- amorphous In-Zn oxide (In:Zn = 1:3), Zn atom (bonded to 4 O; 1.74 Å from the defect) at an O vacancy (charge +2; the missing O was bonded to 1 In and 3 Zn; nearest metals Zn at 1.7 Å, In at 2.0 Å, Zn at 2.6 Å, Zn at 3.1 Å and Zn at 3.2 Å): LAK on r2SCAN geometries (remark: such values missed their lab check; a learned potential made the glass) C_Q(⁶⁷Zn) 14.5 MHz
- N_O defect in a-In-Ga-O (In/Ga = 1/1), at an O site originally bonded to Ga at 1.89 Å, Ga at 1.92 Å, In at 2.16 Å, Ga at 2.20 Å: DD-PBE0 (remark: a learned potential made the glass; not checked against measurements, and a related check on crystals missed; one site in one model; includes a lasting rearrangement of the glass) (1+/1-) transition level below the conduction band 1.33 eV, (1+/1-) transition level above the valence band 2.41 eV
- polar orthorhombic HfO$_{2}$ (space group 29) with cation-site Ba at 3.12% and compensating O vacancies on 1.56% of the O sublattice, (111) film at +1% biaxial strain, one quasi-random Hf31BaO63 cell, single domain, axis 1 the long one and 3 along the polarization as counted from fluorite: DFT (r2SCAN) (remark: not checked against measurements) stiffness coefficient C11 320 GPa, stiffness coefficient C22 370 GPa, stiffness coefficient C33 375 GPa, stiffness coefficient C23 115 GPa, stiffness coefficient C13 86 GPa, stiffness coefficient C12 114 GPa
- F-containing a-Al$_{2}$O$_{3}$ with 0.9 HF/nm² adsorbed (rearranged structure), 1.11 nm² cell: r2SCAN+rVV10 (remark: a rebuilt layer, which a real surface needn't reach; from a provisional projection; one patch of a glass that a learned potential made) mean ICOHP per F–Al bond, added F with 1 Al neighbours -7.71 eV, ICOBI-derived mean bond order of F–Al bonds formed by added F having 1 Al in the first coordination shell 0.64
- interstitial H in amorphous InGaZnO4 (cooled at 3 K/ps), mean over 4 sites with 1 In + 2 Zn around the hydroxyl's O, Fermi level at the conduction band minimum, against ½H2: hybrid DFT (HSE06) (remark: a learned potential made the glass; not checked against measurements) defect formation energy, q = +1 -0.72 eV
- P42/nmc-phase Hf$_{0.25}$Zr$_{0.75}$O$_{2}$ with 6.25% O-site vacancies left uncompensated, stress-free, one quasi-random Zr24Hf8O60 cell: r2SCAN+rVV10 mean net Bader charge of Hf 2.73 e, mean net Bader charge of Zr 2.50 e, mean net Bader charge of O -1.36 e
- bare Si(100) in the p(2×2) buckled-dimer reconstruction, surface Si atom (bonded to 3 Si, and to C of the adsorbate; 0.3 Å below the adsorbate-free surface's top heavy atom; one of 4 alike) beside intact adsorbed thiophene, coverage 0.85 per nm²: PBEsol ΔSCF on r2SCAN+rVV10 geometries (remark: its lab check passed, but had no case like this) Si 2p3/2 BE (vs. E$_{vac}$ of the adsorbate-free surface, one-point calibration to experiment) 104.35 eV, E$_{B}$(Si 2p3/2) − E$_{B}$(substrate Si 2p3/2) 0.01 eV
- reaction Si3H8* → SiH3SiH2* + SiH3* on Mo/Si-terminated tetragonal MoSi2(110): RPBE//rev-vdW-DF2 (remark: not checked against measurements; an adsorbate has partly split) reaction energy for separately adsorbed reactants and products -0.05 eV
- one N2 molecule on free-standing monolayer 1H-MoS2 with one S vacancy in the upper face, chemisorbed: rev-vdW-DF2 on r2SCAN+rVV10 geometries (remark: one such state, which may not be the lowest) magnetic moment from the integrated net spin density 2 μ_B
- methanol adsorbed on clean Mo(110), coverage 0.89 per nm², reacted: split into CH3O (on Mo) and H (on Mo), 1 O-H bond opened: vdW-DF2 (remark: the same calculation in r2SCAN+rVV10 missed its lab check; other products may be lower) reactive chemisorption energy, gas-phase reference (negative = exothermic) -2.12 eV
- amorphous SiO2 with 4.1 OH per nm², reaction O-H* + Ru(EtCp)2 → O-Ru(EtCp)* + EtCpH (Ru(EtCp)2 = bis(ethylcyclopentadienyl)ruthenium) at a full inhibitor layer of 1,3-dimethylimidazol-2-ylidene (bound by IMe + H* → C5H9N2*; 0.7 per nm²), 1.45 nm² cell, gas at 10 Pa: transition-state theory on rev-vdW-DF2//r2SCAN+rVV10 (remark: not checked against measurements; one patch of a glass that a learned potential made; the product can fall back, so it assumes a further step that takes 1 s; the slab has a lower form; with estimated vibrations) log10(net TOF / s⁻¹) at 150 °C, without competing reactions -18.8, log10(net TOF / s⁻¹) at 250 °C, without competing reactions -16.5, log10(net TOF / s⁻¹) at 350 °C, without competing reactions -13.6
- 1.56 at.% Al-substituted Si (Fd-3m, impurity density 7.7×10²⁰ cm⁻³), periodic array of neutral dopants, at the undoped r2SCAN lattice, no spin-orbit coupling: TASK on r2SCAN geometries (remark: the same calculation in HSE06 missed its lab check) calculated Δ(E$_{C}$ − E$_{V}$) on doping for the host-like band edges -0.072 eV
- Al$_{0.5}$Ga$_{0.5}$N/GaN(0001) with the Al$_{0.5}$Ga$_{0.5}$N coherently strained to the substrate, mean line of the regular Al atoms inside the Al0.5Ga0.5N in a stack: PBEsol on HSE06 geometries (remark: one small model of the interface; the alloy is an ordered stand-in; the frozen core made Al's shifts 12% off in test molecules) σ(ΔE$_{B}$) over atoms for Al 2p (initial state) 0.04 eV
- Fe(H$_{3}$SiO$_{4}$)(H$_{2}$O)$_{5}$²⁺ (aq), octahedral, sextet, ligand bound by 1 O, protonated at O ×3; ligand, in any protonation state: silicate: B3LYP-D4/C-PCM with no outer waters Fe–O(ligand) bond length 1.843 angstrom, shortest Fe–O(aqua) bond length 2.076 angstrom, longest Fe–O(H2O) bond 2.107 angstrom
- reaction RhH(PF3)4* → RhH(PF3)3* + PF3* on Si-terminated MnP-type RhSi(011) (axes b < a < c) precovered with 5.1 I per nm², 1.58 nm² cell: r2SCAN+rVV10//rev-vdW-DF2 (remark: the same calculation in rev-vdW-DF2 missed its lab check on clean surfaces' barriers; the layer rearranges into a higher form than its reference, and a lower one may exist; the search may have missed a lower arrangement of the layer; the clean surface was searched harder than the layer; it binds differently on the clean surface) change in apparent activation energy relative to the clean surface, both measured from the gas phase 0.81 eV
- organosilicate glass (SiCOH) with CH2 as a quarter of its bridges (modelled as Si32C16O48H32), reaction Si-O + NH3 → Si-NH2 + H-O of one molecule with one Si-O bond, at one 1.62 Å bond picked as typical, with the attacked Si bonded to 4 O, and the leaving O to 2 Si at an angle of 136° to the bond: r2SCAN+rVV10 (remark: this method missed its lab check on reaction energies; the glass is a bond-switching model) ΔG$_{r}$ (T = 25 °C, p$_{i}$ = 1 bar for every gas) 1.73 eV, ΔG$_{r}$ (T = 400 °C, p$_{i}$ = 1 bar for every gas) 2.34 eV, ΔG$_{r}$ (T = 900 °C, p$_{i}$ = 1 bar for every gas) 3.10 eV
- crystalline InGaZnO$_{4}$ (R3m) at a substitutional Si doping level of 3.1×10²¹/cm³ (Ga-site fraction 25%), crystal with Ga and Zn in separate layers, periodic array of neutral dopants, at the undoped r2SCAN lattice, no spin-orbit coupling: TASK on r2SCAN geometries (remark: not checked against measurements) rigid-band Fermi level above the CBM of the pristine host at the same electron density 1.899 eV, D(E$_{F}$) for rigid bands of the pure host at matched electron density 3.3e+21 per eV per cm³
- gaseous SiH3(CF3), name: (trifluoromethyl)silane: binary-encounter-Bethe (BEB) theory on Hartree-Fock orbitals with an ωB97M-V threshold (remark: not checked against measurements) total electron-impact ionization cross section at 15 eV 0.304 Å², total electron-impact ionization cross section at 20 eV 1.48 Å², total electron-impact ionization cross section at 30 eV 4.08 Å², total electron-impact ionization cross section at 50 eV 6.69 Å², total electron-impact ionization cross section at 70 eV 7.62 Å², total electron-impact ionization cross section at 100 eV 7.89 Å²
- bare Ir(111), C atom (bonded to 2 H and O, and to Ir of the surface) of intact adsorbed HCHO, coverage 0.98 per nm²: PBEsol ΔSCF on r2SCAN+rVV10 geometries (remark: not checked against measurements; at best metastable, as a reacted form is lower) C 1s binding energy shift relative to C bonded to 2 H and O in gas-phase HCHO, with the work function of the adsorbate-free surface added -4.49 eV
- normal Si-Si linkage near the interface of Si-lattice-matched strained Si$_{0.75}$Ge$_{0.25}$(001) with SiO$_{2}$, 1.6 Å into the Si0.75Ge0.25 from interface 1, total charge 0, reaction: Si-Si + NH3 → Si-NH2 + H-Si: r2SCAN+rVV10 (remark: one path at one site in one model; not checked against measurements) reverse activation energy 1.69 eV
- polar orthorhombic (Pca21) HfO2 with Si on 6.25% of the cation sites, (111) film at 0% biaxial strain, one quasi-random Hf30Si2O64 cell: HSE06 on r2SCAN+rVV10 geometries (remark: not checked against measurements) calculated electronic band gap (counting any defect levels) 6.10 eV
- 4H-SiC (P63mc), Au on C's site, 4H polytype, hexagonal (h) C site, charge +1, no free-carrier scattering, 1e20 defects/cm³, 300 K, relaxation-time approximation: PBEsol (partly with r2SCAN force constants) + T-matrix and Boltzmann transport (remark: the same calculation in r2SCAN missed its lab check on dopants that give free carriers; the defect's scattering is probably a little low; from a small supercell, whose images affect the defect strongly) frequency below which phonons carry 50% of the heat 5.9 THz, cutoff phonon mean free path for 50% accumulation of κ$_{lat}$ 63 nm
- adsorbate-free Ru(0001), Cl atom (bonded to Si, and to Ru of the surface; one of 2 alike) of intact adsorbed Si(nPr)Cl3, coverage 0.99 per nm²: PBEsol ΔSCF on r2SCAN+rVV10 geometries (remark: its lab check passed, but had no case like this; at best metastable, as a reacted form is lower) Cl 2p3/2 binding energy (referenced to the Fermi level, calibrated to one measured line) 200.23 eV
- free-standing (001) slab of monoclinic (P21/c) ZrO$_{2}$ with 6 cation layers, 1×2 cell, bare: one-shot HSE06 on r2SCAN+rVV10 orbitals and geometries (remark: not checked against measurements) surface energy σ (mean of both faces) 1.36 J/m², energy measured from that of the bulk P21/c monoclinic structure 380.7 meV per cation